First-principles data

DFT-r2SCAN run on (0001) Rh7Pt2 surface (P-31m), 19.8 Å thick finished: density of states N(E) averaged over approximately EF ± 0.2 eV = 1.545 states/eV per atom
DFT-r2SCAN run on CaScPt2Ga2 (P-3m1) finished: unit-cell edge length a = 4.372 Å, c-axis lattice parameter = 7.010 Å
DFT-HSE06 run on (010) Bi3TeSe3 surface (P21/m), 10.1 Å thick finished: density of states N(E) averaged over approximately EF ± 0.2 eV = 0.248 states/eV per atom
DFT (LDA) run on 3C-silicon carbide, vanadium-for-Si substitution, 12.5% V substitution finished: total spin magnetic moment of the cell = 0.998 μ_B, largest on-site spin moment = 0.812 μ_B
DFT (LDA) run on (001) Mg2InBi surface (Pmmn), 10.5 Å thick (remark: doubtful) finished: density of states N(E) averaged over approximately EF ± 0.2 eV = 0.412 states/eV per atom
SOGGA run on BaZn2InSn, (100) slab, about 9 Å thick, orientation given in the ordered crystal's axes, with thallium in place of the outermost indium finished: vacuum work function = 3.5 eV
DFT-PBEsol run on Cd2SSe (R3m) finished: average volume per atom = 26 Å³ per atom
DFT-PBEsol run on LiH2AsOF6 (Imma), Mg-for-Li substitution, 1/4 substitution (remark: doubtful: two programs disagree under PBEsol) finished: substitution energy E_sub = -0.4 eV
MACE-MPA-0 (machine-learned potential) run on Pt2Al (Pnma), Sn substituting for Pt (site 1 of 2), 1 in 16 finished: substitution energy E_sub = 1.3 eV
DFT-PBEsol run on Mn2PAs (Pmn21) finished: polycrystalline longitudinal elastic wave velocity vl = 6.782 km s⁻¹, speed of sound (shear waves, polycrystal) = 4.005 km s⁻¹, θD from the mean sound velocity = 569.1 K
BEEF-vdW run on Hf4Se (I-42d) (remark: doubtful: it includes the strain energy of another functional's geometry) finished: enthalpy of formation = -0.4 eV atom⁻¹
DFT-HSE06 run on (100) γ-tellurium dioxide surface, 10.7 Å thick finished: surface energy γ = 0.5 J/m2
DFT-r2SCAN run on Ta4Ru5Zn (P4/mmm), neutral Ta vacancy (8-fold site), periodic cell with 40 atoms finished: mean radial shift ⟨Δr⟩ of the defect's first neighbours (negative if inward) = -0.022 Å, largest host-atom relaxation distance = 0.087 Å
DFT-r2SCAN run on Pt5PdAg2 (C2/m), neutral Pd vacancy, periodic cell with 32 atoms finished: density of states N(E) averaged over approximately EF ± 0.4 eV = 1.011 states/eV per atom
rVV10 run on TaSiTe (P4/nmm), Se-for-Te substitution, 1/8 substitution finished: substitution energy E_sub = -0.6 eV
DFT-HSE06 run on Sc6As5Se (C2/m) finished: calculated band gap = 0.0 eV
DFT-r2SCAN run on Hf2Zr2MoC5 (R3m), neutral antisite Mo on the Zr sublattice (site 2 of 2), periodic cell with 30 atoms finished: mean radial shift ⟨Δr⟩ of the defect's first neighbours (negative if inward) = -0.060 Å, largest host-atom relaxation distance = 0.117 Å
DFT-HSE06 run on (110) MnPd3Al4 surface (P4/mmm), 10.5 Å thick finished: net spin moment = 0.4 μB/atom
DFT-HSE06 run on Sc6SbAs3S2 (P-1), Y-for-Sc substitution (next to 3 As, 2 S and 1 Sb), 1/18 substitution finished: density of states N(E) averaged over approximately EF ± 0.4 eV = 0.262 states/eV per atom
PET-OMat-S (machine-learned potential) run on ZrCu4Al (F-43m) finished: enthalpy of formation = -0.2 eV atom⁻¹
AM05 run on Sr3Ta2O8 (R-3m), neutral Sr vacancy (4-fold site), 52 atoms per supercell, pure elements as reference (remark: doubtful: it includes the strain energy of another functional's geometry) finished: E_form = 8.7 eV
DFT-r2SCAN run on (010) Ti2NbMo3 surface (Amm2), 8.7 Å thick finished: density of states N(E) averaged over approximately EF ± 0.2 eV = 1.220 states/eV per atom
DFT-r2SCAN run on SrAuP (P-6m2) finished: unit-cell edge length a = 4.303 Å, c-axis lattice parameter = 4.350 Å, volumetric mass density = 7.513 g cm⁻³, mean distance to the closest neighbouring atom = 2.757 Å, shortest interatomic distance = 2.484 Å
PBEsol+DMFT run on Ti6In2N, (111) slab, about 10 Å thick, orientation given in the ordered crystal's axes, with aluminum in place of the outermost indium finished: long-time d-shell moment in the paramagnet (maximum over sites) = 0.448 μ_B, maximum equal-time d-shell moment = 1.668 μ_B, quasiparticle mass enhancement = 1.385
DFT-PBEsol run on Sb3AsS6, neutral S vacancy (site 5 of 6) in a sheet, periodic cell with 40 atoms (remark: doubtful) finished: IP = 5.3 eV
DFT-HSE06 run on Ba2Sr6Au (Fm-3m), neutral native Ba interstitial, periodic cell with 36 atoms finished: density of states N(E) averaged over approximately EF ± 0.4 eV = 0.986 states/eV per atom
SevenNet-0+D3(BJ) (machine-learned potential) run on Hf2Zr2SSe7 (P3m1), neutral S vacancy, 48 atoms per supercell, pure elements as reference finished: E_form = 3.2 eV
MS1 run on GaAl6P6As (R3m), neutral Al vacancy (site 3 of 6), 42 atoms per supercell, pure elements as reference (remark: doubtful: it includes the strain energy of another functional's geometry) finished: E_form = 5.4 eV
DFT-PBEsol run on Na2CdSiSe4 (I-4) finished: directionally averaged hole effective mass (harmonic mean) = 1.050 m₀, Hill shear modulus = 6.41 GPa, E_Hill = 17.76 GPa, C11 = 52.02 GPa, C12 = 23.66 GPa
SOGGA run on A15 V3Al finished: density of states N(E) averaged over approximately EF ± 0.4 eV = 1.513 states/eV per atom
DFT-HSE06 run on (001) CoAsTe surface (P213), 14.8 Å thick finished: electron affinity (EA) = 4.4 eV
DFT-r2SCAN run on Mg4Zr2Ag3AuGa4 (Pm) finished: enthalpy of formation = -0.3 eV atom⁻¹